Q: What does r2SCAN+rVV10 give for Cd₃GaSb₃ [#14]?
A: The net magnetic moment is 0.00 μB/atom.